Ta, (111) film, about 10 Å thick, with Au for the outermost Ta by DFT-LDA => vacuum work function 4.95 eV
Al5InN6 in C2/m, no. 12, (010) face, 13.3 Å film by r2SCAN meta-GGA => electron affinity 3.84 eV
Os4Cd3Si3 in C2/m, no. 12 by DFT (PBEsol) => density of states within about 0.4 eV of the Fermi energy 0.656 states/eV per atom
InAlO3 in Cc, (010) surface, 6.1 Å film by RPBE => calculated electronic band gap 2.17 eV
SrSnPb2 in P4/mmm by SCAN (remark: doubtful: it includes the strain energy of another functional's geometry) => formation energy from the elements -0.46 eV per atom
beta-nickel monoaluminide, Ga replacing Al, 6.25% Ga by DFT (PBEsol) => density of states within about 0.4 eV of the Fermi energy 0.429 states/eV per atom
AlBP2 in P3m1, no. 156, neutral B-on-Al antisite (site 1 of 3), 48-atom cell by HSE06@PBE => calculated largest E_g near the Fermi energy 1.361 eV, calculated HOMO-LUMO gap 1.361 eV
LaYTa2O8 in C2, no. 5 by DFT (PBE) => CBM effective mass 1.36 m_0